First-principles data

| Compound | Symmetry | System | Method | Remark | Result |
|---|---|---|---|---|---|
| LiBa2AlS4 | P2_1/m | - | r2SCAN | - | CBM effective mass 0.50 m_e |
| W4Mn | I4/m | (100) surface, 10.3 Å film | HSE06 | - | magnetic moment per atom 0.6 μB/atom |
| ordered Ta1.5Nb0.5O5 | P1 | neutral O-site vacancy (VO) (site 8 of 10), 28-atom simulation cell, with respect to the elemental phases | LAK | doubtful: it includes the strain energy of another functional's geometry | defect formation enthalpy ΔH_f 6.6 eV |
| Mg2GeO4 (magnesium orthogermanate) | Fd-3m | Cd substitutional on Ge (CdGe), on 1 of 8 sublattice sites | LDA | doubtful: it includes the strain energy of another functional's geometry | substitution energy 6.9 eV |
| Na2HfI6 | R-3 | nanosheet, 1-layer-thick film | HSE06+D3 | - | IP 7.2 eV |
| Pd8SnAs2 | P-1 | Au substitutional on Pd (AuPd) (13-fold site), on 1 of 24 sublattice sites | PET-OMAD-S (machine-learned potential) | - | substitution energy 0.4 eV |
| HfZrTaSi6 | P2 | W substitutional on Ta (WTa), on 1 of 4 sublattice sites | r2SCAN | - | electronic density of states near the Fermi level (within about 0.4 eV) 0.247 states/eV per atom |
| K2Ag2GeSe4(010) surface | Fddd | 10.2 Å slab | PBEsol | - | IP 5.1 eV |
| GeBiTe3 | P-31m | - | evGW0@r2SCAN | - | theoretical E_gap 0.9 eV |
| PdPt2NiGe2(11-20) surface | P3m1 | 8.0 Å slab | MACE-MPA-0 (machine-learned potential) | - | surface formation energy 1.3 J m-2 |
| D03 triiron aluminide | - | Co substitutional on Fe (CoFe) (next to 8 Fe), on 1 of 24 sublattice sites | r2SCAN | - | lattice parameter a 5.782 Å; ⟨d⟩ from the doped site to its 8 NNs 2.472 Å; volume change per atom -0.196 % |
| In2GaPSb2(100) surface | I-4m2 | 8.7 Å slab | LDA | doubtful: it includes the strain energy of another functional's geometry | surface formation energy 0.6 J m-2 |
| Sb6SSe3Te5 | Cm | sheet, 2 layers | HISS | doubtful | electron affinity 4.4 eV |
| CuCd2GaS4 | Cm | - | r2SCAN50 | - | theoretical widest gap in the density of states around E_F 3.866 eV; theoretical highest occupied to lowest unoccupied eigenvalue gap 3.866 eV |
| La2ScPt4Ga3 | P-4m2 | neutral Pt-site vacancy (VPt) (site 2 of 3), cell size N_atoms = 30 | PBEsol | - | electronic density of states near the Fermi level (within about 0.4 eV) 0.673 states/eV per atom |
| PdTe4 | P-1 | neutral Pd-site vacancy (VPd), cell size N_atoms = 30 | HSE06+D3(BJ) | - | electronic density of states near the Fermi level (within about 0.4 eV) 0.390 states/eV per atom |
| Ni2B (dinickel boride) | I4/mcm | In substitutional on B (InB), on 1 of 8 sublattice sites | WC | - | electronic density of states near the Fermi level (within about 0.4 eV) 0.735 states/eV per atom |
| Mg3Au2Zn4 | C2/m | Cd substitutional on Zn (CdZn) (next to 2 Au, 6 Mg and 2 Zn), on 1 of 16 sublattice sites | r2SCAN | - | electronic density of states near the Fermi level (within about 0.4 eV) 0.245 states/eV per atom |
| Se18S8I | P1 | close pair | r2SCAN+D3(BJ) | - | d_min(I–I) 4.475 Å |
| SrMgInAl2 | Imm2 | Ba substitutional on Sr (BaSr), on 1 of 9 sublattice sites | r2SCAN | - | substitution energy 0.0 eV |
| RhPt2Ni2Al5 | P4/mmm | - | PET-OMat-S (machine-learned potential) | - | minimum optical phonon frequency ω_min at the Γ point (imaginary modes negative) 46.07 1/cm |
| Sc2PBi | P63/mmc | (11-20) surface, 9.4 Å film | HSE06 | - | theoretical E_gap 0.0 eV |
| PtAg(0001) surface | P-3m1 | 9.5 Å slab | LDA | doubtful: it includes the strain energy of another functional's geometry | surface formation energy 1.4 J m-2 |
| D022 VPt3 | - | Pd substitutional on Pt (Pd(Pt)) (site 1 of 2), on 1 of 24 sublattice sites | BEEF-vdW | - | electronic density of states near the Fermi level (within about 0.4 eV) 0.935 states/eV per atom; spin polarization near the Fermi level 24.60 %; M_tot per cell 4.858 Bohr magnetons; largest on-site spin moment 0.733 Bohr magnetons |
| SrPb2O2Cl2 | C2/m | nanosheet, 1-layer-thick film | TASK | - | IP 6.3 eV |
| MgScIrNi | F-43m | Pt substitutional on Ir (PtIr), on 1 of 8 sublattice sites | HSE06 | doubtful: it includes the strain energy of another functional's geometry | substitution energy -0.7 eV |
| Ca2MnO4 (dicalcium manganate) | Pbam | - | PBEsol | - | minimum optical phonon frequency ω_min at the Γ point (imaginary modes negative) 124.7 1/cm |
| Cd6Se5Te | P31m | (10-10) surface, 6.5 Å film | PBEsol | - | electron affinity 4.0 eV |
| Pt8Al(100) surface | I4/mmm | 4.1 Å slab | LDA | - | electronic density of states near the Fermi level (within about 0.2 eV) 1.979 states/eV per atom |
| ScRuCoP2 | I-4m2 | - | r2SCAN+rVV10 | - | formation enthalpy -1.0 eV atom⁻¹ |
| Ga4NP2As(11-20) surface | P3m1 | 7.4 Å slab | HSE06 | - | theoretical E_gap 1.9 eV |
| BaGa2Si2 | Cmcm | neutral O interstitial (O(i)), 30-atom simulation cell, with respect to the elemental phases | SevenNet-l3i5 (machine-learned potential) | - | defect formation enthalpy ΔH_f -3.3 eV |